compound, symmetry, system, functional, remark, result
an O vacancy with added H and F near the interface of amorphous Al2O3 on amorphous InGaZnO4, -, 0.7 Å into the amorphous InGaZnO4 from interface 2, HISS, one site in one model; a lower structure may be missing; an unsure charge correction; not checked against measurements, "energy of the passivating reaction with atom exchange against H2 and F2 molecules (negative when exothermic), Fermi level mid-gap in amorphous InGaZnO4 -6.21 eV; passivation reaction energy (negative if exothermic) from HF (Fermi level at mid-gap of amorphous InGaZnO4) -3.17 eV"
α-cristobalite SiO2(101) with 4.9 single silanols per nm², -, "reaction O-H* + Hf(MeCp)2Me(OMe) → O-Hf(MeCp)2(OMe)* + CH4 (first ligand exchange), 1.63 nm² cell", r²SCAN+rVV10, -, Bader charge on the reacting O atom in the transition state -1.54 e; Bader charge on the reacting H atom in the transition state 0.45 e; Bader charge on the reacting Hf atom in the transition state 2.31 e; Bader charge on the reacting C atom in the transition state -0.53 e
hexagonal AlN, P63mc, "(10-10) cleavage with Sc replacing Al atoms at the fracture plane, wurtzite, 1.62 Sc atoms/nm² (1 per 4 primitive surface cells), charge-neutral supercell, cleaved across an interlayer spacing of 1.79 Å, both faces terminated by Al and N", DFT-r2SCAN, not checked against measurements, "change in unrelaxed cleavage energy per Sc atom with respect to the pristine crystal -0.92 eV; ideal cleavage strength (rigid separation) 42.5 GPa; change in peak cohesive stress (σ_max − σ_max,pure)/σ_max,pure -4.7 %"
O vacancy near the amorphous HfO2/amorphous In3GaZn2O8 interface, -, "0.5 Å from interface 1 in a-In3GaZn2O8, coordinated by 1 Ga, 1 Hf and 1 Zn", DFT-HSE06, one site in one model, "total spin magnetic moment (q = +1) 1 μ_B; shortest interatomic distance across the vacant site, Ga-Zn, for charge state q = +1 2.92 Å; peak single-atom spin from Hirshfeld population analysis, on Ga, in the +1 charge state 0.31 μ_B"
MoF6 adsorbate on monoclinic HfO2(001) bearing 7.6 bridging F per nm² from fluorination, -, molecularly adsorbed at 0.95 per nm², RPA@PBEsol//r²SCAN+rVV10, "not checked against measurements; partly dissociated, with a bond stretched by over 18%; one of several forms of this termination; the surface is metastable, as it has a lower form; at best metastable, as a reacted form is lower in r2SCAN+rVV10", "adsorption energy, negative when adsorption is favourable -1.37 eV"
β-ZrF4 (100) facet, -, "reaction Zr(CF3COO)4* → Zr vacancy + Zr(CF3COO)4(g) at a top Zr atom (originally bonded to 6 F), surface unit cell of 1.54 nm²", ωB97M-V//r²SCAN+rVV10, not checked against measurements; a state may be metastable, energy cost of releasing the etch product from the surface into the gas phase 4.69 eV
free pair of neutral nitrogen and lanthanum atoms, -, for the lowest-energy unrestricted determinant found, scalar-relativistic PBE0, unlike r2SCAN's, difference between the numbers of majority- and minority-spin electrons at 0.8 Å 0.00
oxygen interstitial (O_i) in a-In-Ga-Zn-O with In:Ga:Zn = 2:1:1, -, "at a site where it rests at charge 0 as a peroxide ion, with O bonded to In at 2.25 Å, In at 2.34 Å, and O bonded to In at 2.23 Å, In at 2.29 Å, In at 2.30 Å, Fermi level at the conduction band minimum, against ½O2", HISS, "a learned potential made the glass; not checked against measurements, and a related check on crystals missed; one site in one model", defect formation energy E^f[X^q] for q = 0 0.74 eV; defect formation energy E^f[X^q] for q = -2 -1.53 eV
clean TiN(100), -, "bis(cyclopentadienyl)ruthenium adsorbed on a full inhibitor layer of acetylacetone (enol) (bound by Hacac → C5H7O2* + ½ H2; 3.4 per nm²), less one molecule per cell,, surface cell area 1.78 nm², p = 10 Pa", transition-state theory on rev-vdW-DF2//r²SCAN+rVV10, not checked against measurements; with estimated vibrations, "log10(θ) at adsorption-desorption equilibrium for the intact molecule, 250 °C, reactions ignored -8.6"
gaseous InCl(NMe3)⁺, -, "doublet, cation of: chloro(trimethylamine)indium", ωB97X-D3(BJ), -, zero-point energy correction 3.397 eV
CaPtSb, Pnma, "r2SCAN structure, axes b < a < c", LAK, -, areal ballistic conductance for transport normal to the (001) plane 0.321 ×10¹⁵ S/m²; areal ballistic conductance for transport normal to the (100) plane 0.319 ×10¹⁵ S/m²; areal ballistic conductance for transport normal to the (010) plane 0.512 ×10¹⁵ S/m²; areal ballistic conductance for transport normal to the (110) plane 0.460 ×10¹⁵ S/m²; areal ballistic conductance for transport normal to the (101) plane 0.320 ×10¹⁵ S/m²; areal ballistic conductance for transport normal to the (011) plane 0.473 ×10¹⁵ S/m²
the gas-phase reaction Se(NEt2)2 + H2O → Se(NEt2)(OH) + HNEt2, -, -, ωB97M(2)//PBE0-D3(BJ), not checked against measurements; the barrier from the reactants' complex may be much higher, single-step enthalpy barrier at 298 K from separated reactants 123.6 kJ mol⁻¹
quartz-type GeO2, -, "oxygen-site nitrogen (NO), charge +1, spin 1, about C1 symmetry, nucleus: O with 2 Ge at 1.75 Å, 3.05 Å from the atom with the most spin", DFT-HSE06, "a lower, rearranged state exists", p-orbital spin population in the atom's PAW sphere 0.011 electrons
aqueous [MoO2(C2H3O2)(C2H4O2)(OH)(H2O)] complex, -, "distorted octahedral, singlet, ligand bound by 2 carboxyl O, protonated at carboxyl O; ligand, in any protonation state: acetate", ωB97M-V/SMD//B3LYP-D4 with no outer waters, -, E(HOMO) -10.495 eV; ε_LUMO (orbital may be diffuse) -0.281 eV; ΔG_solv (implicit solvent) -134.2 kJ mol⁻¹; dipole moment μ 15.22 D
the gas-phase dissociation SnH⁻ → Sn⁻ + H, -, -, ωB97M-V//ωB97X-D3(BJ), not checked against measurements, ΔE_diss(0 K) 2.52 eV
tetragonal PtPb2, I4/mcm, cell and coordinates from the r²SCAN meta-GGA, r²SCAN + Boltzmann transport with a constant relaxation time, this method missed its lab check on Hall coefficients for a constant mean free path; the mean Hall coefficient's sign depends on the scattering that is assumed, "low-field Hall coefficient R0 for H ∥ a at T = 295 K -0.111 ×10⁻¹⁰ m³/C; ordinary weak-field Hall coefficient at 295 K with the field along the c axis (negative for electron-like carriers) -1.07 ×10⁻¹⁰ m³/C; ordinary ⟨RH⟩ (295 K, B → 0, orientation average) -0.430 ×10⁻¹⁰ m³/C"
amorphous 3:1:2 indium-gallium-zinc oxide, -, "In atom (neighbours O at 2.10, 2.11, 2.14, 2.19 and 2.33 Å; nearest metal Zn at 2.90 Å; 1.91 Å from the defect) at an O vacancy (charge +1; the missing O was bonded to 2 In, 1 Ga and 1 Zn; nearest metals In at 1.7 Å, In at 1.9 Å, Ga at 2.2 Å, Zn at 3.0 Å and Ga at 3.4 Å)", LAK on r²SCAN geometries, not checked against measurements; a learned potential made the glass; it may ionize in a larger cell; the isotropic part lacks core polarization; this form is never the stable one in HSE06, a_iso(¹¹⁵In) 918 MHz; smallest-magnitude eigenvalue of the In-115 hyperfine matrix 868 MHz; intermediate-magnitude principal value of the ¹¹⁵In hyperfine tensor 871 MHz; principal ¹¹⁵In hyperfine coupling constant of greatest magnitude 1015 MHz
gas-phase reaction SnMe4 + NH3 → SnMe3(NH2) + CH4, -, -, ωB97M-V//PBE0-D3(BJ), not checked against measurements; the barrier from the reactants' complex may be much higher, "single-step enthalpy barrier at 298 K from separated reactants 172.0 kJ mol⁻¹; ΔG‡ (298 K, 1 bar), one step, relative to separated reactants 212 kJ mol⁻¹; ΔG‡ (500 K, 1 bar), one step, relative to separated reactants 238 kJ mol⁻¹; ΔG‡ (700 K, 1 bar), one step, relative to separated reactants 264 kJ mol⁻¹"
oxygen substituting for a single nickel atom 3.8 Å beneath the nickel-terminated (100) surface of delta-Ni2Si, -, "lattice parameters b < a < c, O moves off the lattice site on relaxation", rev-vdW-DF2, -, height of O relative to the top atomic plane of the clean surface -2.57 Å; off-centre displacement of the oxygen atom 1.42 Å; shortest d(O–Si) 1.75 Å; shortest d(O–Ni) 2.14 Å; Bader net atomic charge Q(O) -1.48 e; maximum atomic displacement d_max in the host 0.28 Å
Cu, Fm-3m, "free-standing 1.86 nm thick (111) film, 9 atomic layers, 300 K, current along [1-21]", DFT-r2SCAN, not checked against measurements, width-normalized ballistic conductance 26.4 G₀/nm; area-normalized ballistic conductance 1.10 ×10¹⁵ S/m²; conductance per unit cross section relative to bulk in the ballistic limit 0.976; electrical conductivity normalized to the bulk value for the same constant relaxation time 0.949
gas-phase ion-pair formation e⁻ + Si(iBu)F2 → SiF2⁻ + iBu⁺ (rearranged) + e⁻, -, -, r²SCAN-D4//ωB97X-D3(BJ), not checked against measurements, reaction threshold energy from thermochemistry at 0 K 7.76 eV
gas-phase DI channel e⁻ + Si2H5Cl → 2e⁻ + SiH3SiHCl⁺ + H, -, parent molecule: chlorodisilane, ωB97M-V//ωB97X-D3(BJ), not checked against measurements, reaction threshold energy from thermochemistry at 0 K 11.03 eV
the gas-phase dissociation GaMe(NHtBu) → Ga(NHtBu) + CH3, -, -, B2GP-PLYP-D3(BJ)//ωB97X-D3(BJ), not checked against measurements, BDE at 0 K 1.08 eV
Al2O3/cation-terminated In0.5Ga0.5As(001), -, O atom (bonded to 3 Al at 1.77 to 1.92 Å; 5.5 Å from the defect's centre; 5.2 Å into the amorphous Al2O3 from the interface) at an O vacancy (charge 0; 5.8 Å into the amorphous Al2O3 from the interface) in a stack, DFT-HSE06, one small model of the interface; the alloy is an ordered stand-in, ground-state IAO charge of O -0.90 e
precursor complex in the gas-phase ligand metathesis of RhCl(CO)2 with BH3 giving RhH(CO)2 and BH2Cl, -, calculated as a singlet, ωB97X-D3(BJ), -, distance between the Rh and Cl atoms whose bond is broken in the reaction 2.30 Å; MBO of the Rh–Cl bond that breaks in the reaction 0.94; distance between the B and H atoms whose bond is broken in the reaction 1.44 Å; MBO of the B–H bond that breaks in the reaction 0.45; Rh–H separation for the bond created by the reaction 1.65 Å; bond order (Mayer) of the Rh–H bond formed on going from reactants to products 0.54
orthorhombic LuRuB2, Pnma, "r2SCAN cell and atomic positions, with c > a > b", r²SCAN + spin-orbit coupling, -, areal ballistic conductance for transport normal to the (001) plane 0.298 ×10¹⁵ S/m²; areal ballistic conductance for transport normal to the (100) plane 0.298 ×10¹⁵ S/m²; areal ballistic conductance for transport normal to the (010) plane 0.327 ×10¹⁵ S/m²; areal ballistic conductance for transport normal to the (110) plane 0.314 ×10¹⁵ S/m²; areal ballistic conductance for transport normal to the (101) plane 0.298 ×10¹⁵ S/m²; areal ballistic conductance for transport normal to the (011) plane 0.320 ×10¹⁵ S/m²
cubic Fe, Im-3m, "(110) cleavage with Ge replacing Fe atoms at the fracture plane, germanium sheet concentration 4.55/nm², equivalent to 1 in every 4 primitive planar cells, neutral supercell, split at an interlayer distance of 1.97 Å", DFT-PBEsol, -, rigid decohesion energy at an opening of 2.2 Å 4.593 J m⁻²; unrelaxed cleavage energy at full separation 4.998 J m⁻²
gas-phase reaction FeI(CO)2⁻ → Fe(CO)2 + I⁻, -, -, ωB97M-V//ωB97X-D3(BJ), "not checked against measurements; unsure, as CCSD(T) disagrees; spin-contaminated", ΔE_diss(0 K) 2.04 eV
amorphous In-Ga-Zn oxide (In:Ga:Zn = 5:1:3), -, "O atom (bonded to 3 In and 1 Zn at 1.93 to 2.22 Å), defect-free, quenched sample 2", LAK on r²SCAN geometries, such values missed their lab check; a learned potential made the glass, ¹⁷O QCC (C_Q) 1.16 MHz
the gas-phase ion-pair formation e⁻ + GeF2(NH2)2 → GeF(NH2)2⁺ + F⁻ + e⁻, -, -, PBE0-D3(BJ)//ωB97X-D3(BJ), not checked against measurements, reaction threshold energy from thermochemistry at 0 K 9.29 eV
gas-phase reaction SiH2F2 → SiHF + HF, -, -, transition-state theory on CCSD(T)//PBE0-D3(BJ) with Lindemann falloff, the same calculation in ωB97M-V missed its lab check on main-group rates, "log10(k_uni/s⁻¹) at 300 °C, 100 Pa N2 buffer gas -21.0"
gaseous PO(OMe)2, -, name: dimethoxooxophosphorus, ωB97X-D3(BJ), -, zero-point energy correction 2.462 eV